Calculated properties

With GGA-PBEsol, we obtain for a single W adatom on Mo(110) with Ir in a quarter of its top layer (remark: the same calculation in r2SCAN+rVV10 missed its lab check on metal adatoms; the added element's arrangement is assumed) an adsorption energy from the free atom (negative if bound) of -7.721 eV. With r2SCAN+rVV10, we obtain for the reaction Cl(g) + H* → HCl(g) (abstraction by a radical) at a surface Si atom on H/3C-SiC(001)-2×1 (1.52 nm² cell) (remark: not checked against measurements; the path is probably at a poor site) a reaction energy (from the separated reactants to the separated products) of -0.88 eV, a reaction energy (from the separated reactants to the adsorbed products, before desorption) of -1.12 eV and a desorption energy of the gaseous product of 0.24 eV. Calculations on the reaction Hf(hfac)* + 3 F* → Hf vacancy + HfF3(hfac)(g) at a top Hf atom (originally bonded to 6 F; already out on the surface, 6.3 Å from its lattice site) on m-HfO₂(1̄11) fluorinated to 18.3 F per nm² (in a rebuilt form of the surface, 1.31 nm² cell) with HSE06-D3(BJ)//r2SCAN+rVV10 (remark: not checked against measurements; the surface has many rebuilt forms, and lower ones may exist; the surface is metastable, as it has a lower form) yield a desorption energy of the etch product of 2.67 eV. Calculations on the reaction Zr(cyclo[C(CH2)CHCHCHCH])* → Zr* + cyclo[C(CH2)CHCHCHCH]* on Al-terminated D023-ZrAl3(110) with optB88-vdW//rev-vdW-DF2 (remark: this method puts whole depositions too far uphill) yield a reaction energy (each species adsorbed separately) of 1.94 eV. Calculations on the reaction Si2Cl6* → SiCl2SiCl3* + Cl* on Si-terminated Mo5Si3(110) with rev-vdW-DF2 yield a Si-Cl distance in the transition state (breaking bond) of 2.22 Å, a magnitude of the transition state's imaginary frequency (rigid slab) of 30 cm-1, a net Bader charge on the adsorbate in the transition state of -0.29 e and a zero-point correction to the forward barrier of -0.02 eV. With PBEsol ΔSCF on r2SCAN+rVV10 geometries, we obtain for an Al atom (in C4H10AlO; bonded to O and C, and to 2 O of the surface) of the adsorbed product of the step O-H* + AlMe2(OiPr) → O-AlMe(OiPr)* + CH4 on Ge(100)-(2×1), with one OH and one H on each dimer, and every OH on the same side of the row (coverage 0.78 per nm²) (remark: not checked against measurements; the product may have lower forms) a core-level Al 2p3/2 binding-energy shift (relative to Al bonded to O and 2 C in gaseous AlMe2(OiPr)) of -1.66 eV. With r2SCAN+rVV10, we obtain for the reaction Ti* + 4 F* + 2 H(Me2amd)(g) → Ti vacancy + TiF2(Me2amd)2(g) + 2 HF(g) (Me2amd = N,N'-dimethylacetamidinate) at a top Ti atom (originally bonded to 4 O and 2 F) on fluorinated anatase TiO₂(101) (10.3 F nm⁻²) (1.16 nm² cell) (remark: this method missed its lab check on which materials etch) an overall reaction energy per atom removed of 4.57 eV. Calculations on the aqueous cleavage of the Sc-O bond of Sc(OH)F(H2O)-OSc(OH)2(H2O) (a cluster model of Sc2O3) by HF2⁻ (3 further explicit waters, etchant at 1 mol/L, a path on which the metal first binds the new group) with r2SCAN-D4/SMD//B3LYP-D4 (remark: this method missed its lab check; includes the metal's uptake of water; the metal may hold too few waters; forms with a further bridge, which can be much lower, were left out) yield a Gibbs energy of the reactant complex relative to the separated reactants (25 °C) of -81.7 kJ/mol, a Gibbs energy of the first transition state relative to the separated reactants (Sc-F forms, 25 °C) of -68.0 kJ/mol and a Gibbs energy of the third intermediate relative to the separated reactants (with the bond whole and a new group other than water on the metal, 25 °C) of -114.9 kJ/mol. With HSE, we obtain for a Li–S defect pair (LiAl–SN) in wurtzite AlN (P6₃mc) (charge 0, spin 1/2, about Cs symmetry, nucleus: N with 3 Al at 1.89 to 1.90 Å and 1 Li at 2.21 Å, with the most spin) a principal ¹⁴N hyperfine value (smallest in size) of -13.6 MHz, a principal ¹⁴N hyperfine value (middle in size) of -13.6 MHz, a principal ¹⁴N hyperfine value (largest in size) of 91.9 MHz and a core-polarization part of the isotropic ¹⁴N hyperfine coupling of -34.8 MHz. Calculations on the aqueous cleavage of the Si-Si bond of Si(OH)-Si at a corner of a ten-atom cage cut from silicon and capped with H, as on a (111) face (a cluster model of silicon) by acid hydrolysis with H3O⁺ (3 further explicit waters, etchant at 1 mol/L, direct path with no adduct) with ωB97M-V/C-PCM//B3LYP-D4 (remark: this method missed its lab check; probably too high, as the hydronium must stay beside the bond) yield a Gibbs energy barrier at 25 °C (largest rise from the reactants or any minimum reached first) of 176.5 kJ/mol and a log10 of the Eyring rate per bond in s⁻¹ (25 °C, 1 mol/L of etchant) of -18.1. Calculations on an O–H defect pair (O_P–Hᵢ) in zincblende GaP (charge 0, atom: Ga with 1 O at 1.99 Å and 3 P at 2.34 to 2.40 Å, 2.0 Å from the defect) with PBEsol ΔSCF on r2SCAN geometries (remark: such values missed their lab check, which had only other elements; one k-point can split like atoms by about 0.3 eV) yield a core-level Ga 2p binding-energy shift (relative to the perfect crystal) of 0.33 eV. With r²SCAN, we obtain for an O atom (bonded to 1 In, 1 Ga and 2 Zn; 3.25 Å from the defect) at an O vacancy (charge +2; the missing O was bonded to 1 In, 1 Ga and 2 Zn; nearest metals Zn at 2.1 Å, Zn at 2.3 Å, Ga at 2.3 Å, In at 2.6 Å and Ga at 2.9 Å) in In-Ga-Zn oxide (amorphous, 1:1:4 metal atomic ratio) (remark: such values missed their lab check; a learned potential made the glass) a quadrupole coupling C_Q of ¹⁷O of 0.50 MHz and a field-gradient asymmetry η of 0.23. Calculations on N on the O site (NO) in baddeleyite (O₂Zr) (on the O site with 3 Zr neighbours at a mean 2.09 Å, net spin 0 μB at charge +1 and 1 μB at charge 0) with HISS (remark: one charge is never the lowest (negative U)) yield a mass-weighted displacement ΔQ between the charge states (+1/0) of 5.46 amu^½ Å and a largest displacement of an atom between the charge states (+1/0) of 0.88 Å. Calculations on one He atom in MgSiO₃ (amorphous) (at one cell's bottleneck, in a ring of 2 Mg, 3 Si and 5 O atoms, centred 1.75 Å from the nearest atom of the undisturbed glass, closest contact He to O 2.10 Å) with r2SCAN+rVV10 (remark: a learned potential made the glass) yield a length of the hop over the barrier of 3.2 Å, a largest net move of an atom of the glass in the hop over the barrier of 0.3 Å, a barrier of that single hop from its shallower side (at coarser settings) of 0.51 eV and a barrier of that single hop from its deeper side (at coarser settings) of 0.63 eV. With rev-vdW-DF2, we obtain for WSSe bilayer sliding from AbA BcB to AbA CaC stacking, lower layer Se-W-S and upper layer S-W-Se from the bottom (under a vertical pressure of 8 GPa, sites lettered from the bottom, anions in capitals) (remark: not checked against measurements) a lattice constant (fixed at the lone layer's) of 3.234 Å, a change in the electrostatic potential step (vacuum above minus below) of 325.5 mV, a switchable 2D polarization (half the magnitude of the change in the vertical dipole per area) of 1.441 pC/m, a 2D elastic constant C11 of one layer of 137.3 N/m and a 2D elastic constant C12 of one layer of 26.4 N/m. Calculations on a Ga atom (bonded to 4 O at 1.83 to 1.86 Å) (the 3rd highest in coupling of 3 such) in amorphous indium gallium oxide with an atomic In:Ga ratio of 1:5 (defect-free, quenched sample 3) with LAK on r2SCAN geometries (remark: such values missed their lab check; a learned potential made the glass) yield a quadrupole coupling C_Q of ⁷¹Ga of 8.2 MHz. With TASK, we obtain for H interstitial near the interface of SiO₂ and Si₀.₅Ge₀.₅(001) strained to Si (4.0 Å into the Si0.5Ge0.5 from interface 2, bonded to 2 Si at charge +1, bonded to 1 Si at charge -1) (remark: one site in one model; its depth differs with its charge; the same calculation in HSE06 missed its lab check) an effective correlation energy U (charge 0) of -0.30 eV. Calculations on a surface W atom (bonded to 10 W, and to Si of the adsorbate; level with the adsorbate-free surface's top heavy atom) beside the adsorbed product of the step SiH3* → SiH2* + H* (earlier: SiH4 dissociates at its bond to H) on W(110) (clean surface) (coverage 0.88 per nm²) with r2SCAN+rVV10 (remark: the product may have lower forms) yield a shortest bond length W-W of 2.69 Å, a longest bond length W-W of 3.20 Å and a bond length W-Si (to the adsorbate) of 3.05 Å. Calculations on Mg on Si's site next to P on Si's site in alpha-quartz SiO2 (P3221) (net spin 1 μB at charge +2 and 0 μB at charge +1) with r²SCAN (remark: it has rearranged away from the named sites; the spin is unsure; one charge would lose its carrier to a band; such values missed their lab check) yield an effective phonon energy (charge +2, along the +2/+1 configuration coordinate) of 27 meV, a relaxation energy (charge +1, from the geometry of charge +2) of 1.48 eV, a Huang Rhys factor (charge +1, from the geometry of charge +2) of 38, an effective phonon energy (charge +1, along the +2/+1 configuration coordinate) of 33 meV and an emission width at 0 K (electron capture at charge +2) of 0.66 eV. Calculations on thermal ABC-type ALD of NiAl (A = Ni(CO)₄, B = AlI₃, C = H₂) on Al-terminated NiAl(100) (doses: 10 Pa for 2 s then 100 Pa for 10 s then 100 Pa for 10 s, with 5 s purges) with a mean-field microkinetic model on optB88-vdW//rev-vdW-DF2 (worse than guessing on published processes) (remark: this model missed its lab check; growth from the precursor alone may be false; the model has no sink for the precursor's carbon, so any that stays limits growth; saturation is unsure, as dense layers rebuild the surface; unlimited, CVD-like growth from an endless supply of gas, off the film's composition, with solid C favoured) yield a net Al growth per cycle (300 °C) of 0.054 atoms/nm² and a net Ni growth per cycle (300 °C) of 100 atoms/nm². With r²SCAN, we obtain for In-doped layered hexagonal GaN (16.7% of cation sites, layers held flat) (clamped to the wurtzite phase's (0001) plane at +2% biaxial strain, one quasi-random Ga40In8N48 cell) (remark: not checked against measurements) an energy relative to the wurtzite film of 456.0 meV per formula unit. Calculations on anatase-phase TiO₂ in which 1 Sc and 1 Sb replace Ti atoms in a cell of 16 formula units (lowest arrangement found, stress-free, space group Pm, the ideal anatase cell's axes a ≤ b, single domain at 0 K and fixed strain) with r2SCAN+rVV10 with PBEsol's Born charges and ε∞ (remark: this method missed its lab check) yield a mean static permittivity of 48.4, a static permittivity along a of 66.6, a static permittivity along b of 54.1 and a static permittivity along c of 24.4. With r2SCAN+rVV10, we obtain for Ag on the Mg site (AgMg) in cubic CdMg₃Te₄ (P4̄3m) (an ordered alloy) (remark: the spin is unsure) a unpaired electrons (charge 0) of 1 and a unpaired electrons (charge -1) of 0.0. Calculations on an O atom (bonded to 1 In and 2 Ga at 1.91 to 2.17 Å) in amorphous In-Ga oxide (In:Ga = 1:2) (defect-free, quenched sample 8) with r2SCAN with semicore states (remark: such values missed their lab check; a learned potential made the glass) yield a quadrupole coupling C_Q of ¹⁷O of 5.22 MHz. With rev-vdW-DF2, we obtain for freestanding 2H-MoS₂ (monolayer, 2% biaxial tensile strain) with one adsorbed Ni atom (remark: such values missed their lab check) a transition level above valence band (+1/0) of -0.22 eV, a transition level below conduction band (+1/0) of 1.53 eV and a transition level relative to the vacuum level (+1/0) of -6.28 eV. With HSE, we obtain for interstitial O near SiO₂ on the (0001) and (000-1) faces of 4H-SiC (4.9 Å into the 4H-SiC from interface 2, the C face, (000-1), of 4H-SiC against SiO2, bonded to 1 C + 2 Si at charge +2, bonded to 3 Si at charge -2) (remark: one site in one model) a net spin moment (charge state +1) of 1 μB, a length of the O atom's shortest bond, to C (charge state +1) of 1.378 Å, an intrinsic atomic orbital (IAO) charge of the O atom (charge state +1) of -0.55 e and a largest Hirshfeld spin of one atom, on C (charge state +1) of 0.53 μB. Calculations on an AbbA-BccB-CaaC-BccB-stacked 4-layer GaS (sites lettered from the bottom, anions in capitals) with optB86b-vdW (remark: not checked against measurements) yield a spacing between the facing atomic planes of layers 1 and 2 (from the bottom) of 3.116 Å, a spacing between the facing atomic planes of layers 2 and 3 (from the bottom) of 3.113 Å and a spacing between the facing atomic planes of layers 3 and 4 (from the bottom) of 3.115 Å. With RPBE on r2SCAN geometries, we obtain for the recoil ejection of Ru from the surface of bare (101̄0) face of Ru (kick 50° from the outward normal at a random open azimuth to the Ru atom, which has 8 Ru-Ru bonds to the surface and is outermost, 0.92 nm² cell at 0 K) (remark: the same calculation in r2SCAN missed its lab check on differences between elements' cohesive energies) a frozen-atom removal energy (to take neutral Ru far away with every atom frozen) of 7.13 eV. With r2SCAN ΔSCF on r2SCAN+rVV10 geometries, we obtain for a Si atom (bonded to 4 O) of intact adsorbed Si(OEt)4 on HfO₂(1̄11) (monoclinic, fluorinated, F coverage 18.3 nm⁻²) (coverage 0.76 per nm²) (remark: not checked against measurements; the surface is metastable, as it has a lower form; a bond of the surface opens) a core-level Si 2p3/2 binding-energy shift (relative to Si bonded to 4 O in gaseous Si(OEt)4) of 2.21 eV, an initial-state part of the Si 2p3/2 shift (relative to Si bonded to 4 O in gaseous Si(OEt)4) of 3.02 eV and a final-state (screening) part of the Si 2p3/2 shift (relative to Si bonded to 4 O in gaseous Si(OEt)4) of -0.81 eV. Calculations on an Al atom (bonded to 4 O at 1.78 to 1.90 Å and 1 N at 1.95 Å; 2.4 Å into the amorphous Al2O3 from the electrode's outer plane) in a stack of amorphous Al₂O₃ layer between (001)-oriented TaN electrodes with PBEsol ΔSCF on r2SCAN geometries (remark: atoms' shifts narrowly missed their lab check; one small model of the interface; the stack has a lower, rebuilt form; the oxide's binding energies are probably too high) yield a core-level Al 2p binding energy (from the Fermi level, calibrated to one measured line) of 75.79 eV. With HSE, we obtain for a Li–Zr defect pair (LiGa–ZrGa) in β-Ga₂O₃ (C2/m) (in its lowest form at each charge) (remark: the supercell may bias an open shell's anisotropy; not checked against measurements) a slope of the formation energy with tensile biaxial strain in the (001) plane (charge +1, Fermi level at the valence band top) of -198 meV/% and a slope of the formation energy with tensile strain under uniaxial stress along [100] (charge +1, Fermi level at the valence band top) of -61 meV/%. With HSE, we obtain for an N vacancy with added H near the interface of Si3N4 on the polar faces of Al0.25Ga0.75N (1.2 Å into the amorphous Si3N4 from interface 1, the metal face, (0001), of Al0.25Ga0.75N against Si3N4) (remark: one site in one model; this method missed its lab check) an isotropic Si-29 hyperfine coupling of the atom with the most spin (charge state +1) of -420.8 MHz.